When a W atom (bonded to 6 F, and to Mo of the surface) of intact adsorbed WF6 on bare Mo(110) (coverage 0.89 per nm²) is calculated with r2SCAN ΔSCF on r2SCAN+rVV10 geometries (remark: not checked against measurements; partly dissociated, with a bond stretched by over 18%; at best metastable, as a reacted form is lower; less sure for a transition metal in a compound), the W 4f7/2 binding energy shift relative to W bonded to 6 F in gas-phase WF₆, with the work function of the adsorbate-free surface added is -7.73 eV, the initial-state W 4f7/2 binding energy shift (vs. W bound to 6 F in gaseous WF₆, work function of the adsorbate-free surface added) is -3.41 eV and the core-hole screening part of ΔEB(W 4f7/2) relative to W coordinated by 6 F in WF₆(g), with the adsorbate-free work function Φ added is -4.32 eV.

We ran harmonic transition-state theory on RPBE//rev-vdW-DF2 on the reaction Ru(C6H6)(chd)* → Ru(C6H6)* + chd* on Ru/Si-terminated CsCl-type RuSi(110) (chd: 1,3-cyclohexadiene) (remark: only an estimate, as no saddle converged; the reactant is unbound in this method, so this means little) and found that its log10 of the forward rate constant in s⁻¹ at 200 °C is -19.7, its log10 of the forward rate constant in s⁻¹ at 300 °C is -13.8 and its log10 of the forward rate constant in s⁻¹ at 400 °C is -9.7.

We ran DD-r2SCAN on the H interstitial (Hᵢ) in 4H-SiC (P6₃mc, no. 186) (net spin 0 μB at charge +1 and 1 μB at charge 0) (remark: one charge is never the lowest (negative U)) and found that its mass-weighted displacement ΔQ between charge states +1 and 0 is 1.69 amu^½ Å and its maximum displacement of any atom between the q = +1 and q = 0 geometries is 1.20 angstrom.

When an intermediate of the gas-phase silylation Rh(C2H4)2(acac) + SiH4 → Rh(C2H4)2(SiH3) + Hacac (singlet, whose only reacting bonds are the old Rh-O and the new Rh-Si; Hacac: acetylacetone (enol), acac: acetylacetonate) is calculated with ωB97M-V//ωB97X-D3(BJ) (remark: not checked against measurements), the enthalpy relative to the separated reactants at 298 K is 0.4 kJ mol⁻¹.

We ran DFT (r2SCAN) on an O–O defect pair (Oᵢ–Oᵢ) in c-In₂O₃ (charge 0) (remark: such values missed their lab check) and found that its ΔEB(O 1s) w.r.t. perfect bulk (initial-state approx., 1 atom, 3.2 Å from defect center) is -0.08 eV, its O 1s binding energy shift from the defect-free crystal in the initial-state approximation, for one atom 3.6 Å from the defect centre (lower value of 2 site types at this distance) is -0.03 eV, its O 1s BE shift vs. defect-free bulk in the initial-state approximation (single atom 3.6 Å from the defect centre, higher-valued of 2 environments at this distance) is 0.20 eV, its O 1s binding energy shift from the defect-free crystal in the initial-state approximation, for one atom 3.7 Å from the defect centre (lower value of 2 site types at this distance) is 0.01 eV, its O 1s BE shift vs. defect-free bulk in the initial-state approximation (single atom 3.7 Å from the defect centre, higher-valued of 2 environments at this distance) is 0.22 eV and its O 1s binding energy shift from the defect-free crystal in the initial-state approximation, for one atom 4.0 Å from the defect centre (lower value of 2 site types at this distance) is -0.11 eV.

When the Rh(111) surface step *Rh(acac)2 + *O → *Rh(CH₃C(O)CHC(CH₂)O)(acac) + *OH (acac: acetylacetonate) is calculated with RPBE//rev-vdW-DF2 (remark: this method puts whole depositions too far uphill), the reaction energy at infinite separation of the adsorbed species is 0.01 eV.

We ran r2SCAN+rVV10 on a gain peak (mostly the bend of CH bonded to two C and Hf; the lower in wavenumber of 2 such) in the infrared difference spectrum (after less before, reacting groups only, field normal to the surface, 20 cm-1 line width) of the step Si-H* + HfCp(NMe2)3 → Si-Hf(C5H5)(NMe2)2* + HNMe2 on H-terminated Si(100)-(2×1) (one H per dimer atom) (1.2 nm² cell) (remark: not checked against measurements; this method's intensities are noisy on Si and Ge, and weak ones by twofold or more; the product may have lower forms) and found that its IR intensity gain per cell, expressed as a single line of equal peak height is 8.1 km/mol.

We ran HSE06 ΔSCF on an Al atom (bonded to 3 O at 1.76 to 1.78 Å and 1 N at 1.82 Å; bonded to the added N; 0.5 Å into the amorphous Al2O3 from the interface) at an O vacancy with added NH (charge 0; 1.2 Å into the amorphous InGaZnO4 from the interface) in a stack of bilayer of a-Al₂O₃ on top of a-InGaZnO₄ (remark: atoms' shifts narrowly missed their lab check; one small model of the interface; the frozen core made Al's shifts 12% off in test molecules) and found that its Al 2p core-level shift with respect to the mean binding energy in the interior of a-Al₂O₃ without the defect is -0.41 eV.

When Zr-doped wurtzite Al₀.₇₅Sc₀.₂₅N with Zr on 6.25% of cation sites and charge-compensating vacancies on 2.08% of cation sites (stress-free, one quasi-random Al32Sc12Zr3N48 cell) is calculated with DFT (LDA), the static relative permittivity εr normal to c at constant strain is 10.03 and the static dielectric tensor component ε33 at fixed strain is 15.94.

When a Zn atom (bonded to 4 O; to 5 O without the defect; 3.69 Å from the defect) at interstitial H (charge +1; as a hydroxyl; nearest metals In at 2.4 Å, In at 2.6 Å, Ga at 2.9 Å, Ga at 3.0 Å and Zn at 3.2 Å) in low-density a-InGaZnO₄ model with ρ = 5.24 g·cm⁻³ is calculated with DFT (r2SCAN) (remark: not checked against measurements; a learned potential made the glass; without the cell's charged background, about 0.2 eV higher per unit of positive charge; with the core hole its sign may differ), the Zn 1s binding energy shift in the initial-state approximation, relative to the Zn mean in the pristine film is -0.48 eV and the Zn 1s binding energy shift in the initial-state approximation, relative to the same atom without the defect is 0.12 eV.

We ran scalar-relativistic r2SCAN on an isolated pair of neutral Ba and Au atoms (lowest electronic state found, spin-unrestricted) and found that its mean-square total spin ⟨S²⟩ at a distance of 0.9 Å is 0.82, its mean-square total spin ⟨S²⟩ at a distance of 1 Å is 0.77, its mean-square total spin ⟨S²⟩ at a distance of 1.1 Å is 0.77, its mean-square total spin ⟨S²⟩ at a distance of 1.2 Å is 0.77, its mean-square total spin ⟨S²⟩ at a distance of 1.3 Å is 0.76 and its mean-square total spin ⟨S²⟩ at a distance of 1.4 Å is 0.76.

When MoO2Cl2 adsorbed on a full inhibitor layer of 3-hexyne (bound by hexyne → C6H9* + ½ H2; 3.0 per nm²), less one molecule per cell, on Pt(111) (clean surface) (1.67 nm² cell, gas at 10 Pa) is calculated with transition-state theory on r2SCAN+rVV10 (remark: not checked against measurements; with estimated vibrations), the log₁₀ of the equilibrium fractional surface coverage of the undissociated molecule at 400 °C, reactions excluded is -2.2.

When the decomposition of surface-bound CH₃C(C)C(CH₂)CH₂ to surface-bound CH₂CCH₂ and CH₃CC on aluminum-terminated RuAl(100) is calculated with harmonic transition-state theory on r2SCAN+rVV10//rev-vdW-DF2 (remark: the same calculation in rev-vdW-DF2 missed its lab check on barriers), the log10 of the forward rate constant in s⁻¹ at 200 °C is -7.4, the log10 of the forward rate constant in s⁻¹ at 300 °C is -3.8, the log10 of the forward rate constant in s⁻¹ at 400 °C is -1.2 and the log₁₀(k_−1/s⁻¹), reverse step, per site with θ = 1 for each reacting adsorbate, T = 300 °C is 1.9.

When the fragmentation CH₃NH₂(a) → CH₃(a) + NH₂(a) on (101̄1)-oriented ε-TaN with nitrogen termination is calculated with harmonic transition-state theory on rev-vdW-DF2 (remark: this method missed its lab check on barriers), the log10 of the forward rate constant in s⁻¹ at 200 °C is -3.3, the log10 of the forward rate constant in s⁻¹ at 300 °C is -0.5, the log10 of the forward rate constant in s⁻¹ at 400 °C is 1.5, the log₁₀(k_−1/s⁻¹), reverse step, per site with θ = 1 for each reacting adsorbate, T = 300 °C is -13.9 and the log10 of the reactive sticking coefficient at 300 °C is -1.3.

When tetrakis(ethylmethylamido)hafnium adsorbed on wurtzite CoO(0001) with 5.7 bridging OH per nm² (a model of cobalt's native oxide) (1.40 nm² cell) is calculated with r2SCAN+rVV10 (remark: includes a rearrangement of the surface), the supercell dipole moment change due to adsorption, positive when the positive end points to the vacuum is 0.11 e Å, the ZPE correction to E_ads is 0.16 eV and the harmonic adsorption entropy at 250 °C and 1 bar is -308 J/(mol K).

We ran hybrid DFT (HSE06) on interstitial H near the Si₃N₄/Si(001) interface (1.5 Å into the amorphous Si3N4 from interface 1, bonded to 1 N at charge +1, bonded to 1 Si at charge -1) (remark: one site in one model) and found that its net spin moment of the cell at charge -1 is 0.00 μB, its distance from the H atom to its nearest bonded neighbor, Si, in the -1 charge state is 1.517 angstrom and its IAO-based partial atomic charge on H at total charge -1 is -0.22 e.

We ran HSE06 on r2SCAN geometries on an O atom (bonded to 2 In and 1 Ga; to 3 In and 1 Ga without the defect; 2.34 Å from the defect) at an O vacancy (charge +2; the missing O was bonded to 2 In, 1 Ga and 1 Zn; nearest metals Ga at 2.1 Å, In at 2.4 Å, In at 2.5 Å, Zn at 2.7 Å and In at 3.0 Å) in amorphous In-Ga-Zn-O (In:Ga:Zn = 4:2:3) (remark: such values missed their lab check; a learned potential made the glass) and found that its ¹⁷O NMR quadrupolar coupling parameter C_Q is 3.73 MHz.

We ran HSE06 on r2SCAN geometries on the I2 stacking fault on (0001) in AlN (P63mc) (under 3% tensile strain along the plane's normal, counting the work against that constant stress, repeated every 51 Å) (remark: not checked against measurements) and found that its computed band-gap shrinkage is 0.345 eV, its valence band edge shift with respect to the perfect crystal is 0.121 eV, its conduction-band-edge shift with respect to the defect-free crystal, ΔE_CBM is -0.224 eV and its computed Eg without the fault is 5.416 eV.

When a surface Ti atom (bonded to 3 O, and to O and N of the adsorbate; 0.8 Å above the adsorbate-free surface's top heavy atom) beside intact adsorbed NO on TiN(111) covered by 2/3 ML O + 1/3 ML OH, both on the N sites that continue the bulk lattice (coverage 1.08 per nm²) is calculated with PBEsol ΔSCF on r2SCAN+rVV10 geometries (remark: its lab check passed, but had no case like this; an idealized termination; its calibration, in a metal, may not carry over; a bond of the surface opens), the EB(Ti 2p3/2) (EF = 0, calibrated to one experimental line) is 455.87 eV.

We ran rev-vdW-DF2 on r2SCAN+rVV10 geometries on the reaction Si-N + NH3 → Si-NH2 + H-N of one molecule with one Si-N bond in silicon-rich hydrogenated amorphous silicon nitride (SiN:H) with 13% H (modelled as Si52N56H16) (mean over 3 typical bonds) (remark: barely checked against measurements; the glass is a bond-switching model; probably about 0.2 eV too low, to judge by coupled cluster on molecules; many such bonds gave no path; at some sites the attacked bond doesn't fully break; at some sites a higher saddle may lie on the way; at some sites it includes the molecule's move from another atom, where it may react more easily) and found that its barrier to reaction from the molecule's energetically most favourable state beside the bond is 2.65 eV.

When a surface O atom (bonded to O and 2 Al; 1.9 Å below the adsorbate-free surface's top heavy atom) beside reacted XeF2 (split into Xe (with no bond to the surface) and 2 × F (on Al)) on OH-terminated amorphous Al₂O₃ (7.2 OH nm⁻²) (coverage 0.90 per nm²) is calculated with HSE06 ΔSCF on r2SCAN+rVV10 geometries (remark: its lab check passed, but had no case like this; one small patch, and a learned potential made the glass; the surface is metastable, as it has a lower form; other products may be lower; less sure, as electrons probably drifted into a level that the hole pulls down), the EB(O 1s) (adsorbate-free surface E_vac = 0, calibrated to one experimental line) is 538.84 eV and the binding energy offset of the oxygen 1s photoemission peak from the substrate's own peak is 2.85 eV.

When an O atom (neighbours Ga at 1.81 Å (which has 3 O), In at 2.09 Å (6 O), In at 2.20 Å (6 O); 3.06 Å from the defect) at an O vacancy (charge +1; the missing O was bonded to 1 In and 2 Ga; nearest metals Ga at 1.6 Å, Ga at 1.7 Å, In at 2.6 Å, Ga at 3.3 Å and In at 3.7 Å) in a-InGaO (In:Ga = 1:5) is calculated with LAK on r2SCAN geometries (remark: not checked against measurements; a learned potential made the glass; this form is never the stable one in HSE06), the one-third of the trace of the ¹⁷O hyperfine tensor is -27.1 MHz, the smallest-magnitude principal component of the oxygen-17 hyperfine interaction is -17.8 MHz, the principal ¹⁷O HFCC (middle in magnitude) is -18.5 MHz and the ¹⁷O HFC tensor principal value of greatest magnitude is -45.2 MHz.

We ran ωB97M-V/SMD//B3LYP-D4 with no outer waters and a literature proton hydration energy on the acid ionization [GeF(OH)₃(H₂O)](aq) ⇌ H⁺(aq) + [GeF(OH)₄]⁻(aq) (remark: this method missed its lab check; the method's mean absolute error on like measurements is 4.1 log units) and found that its dissociation constant (pKa, 25 °C) is 2.8 and its ΔrG° at 25 °C is 16.0 kJ mol⁻¹.

We ran harmonic transition-state theory on r2SCAN+rVV10//rev-vdW-DF2 on the reaction C2H4* → 2 CH2* on Si/Ti-terminated Ti5Si3(0001) (remark: the same calculation in rev-vdW-DF2 missed its lab check on barriers; run without spin, with rev-vdW-DF2's change with spin added; the program warned about an electronic state) and found that its log10 of the forward rate constant in s⁻¹ at 200 °C is 0.1, its log10 of the forward rate constant in s⁻¹ at 300 °C is 2.5, its log10 of the forward rate constant in s⁻¹ at 400 °C is 4.1, its log₁₀(k_−1/s⁻¹), reverse step, per site with θ = 1 for each reacting adsorbate, T = 300 °C is -4.5 and its log10 of the reactive sticking coefficient at 300 °C is 0.0.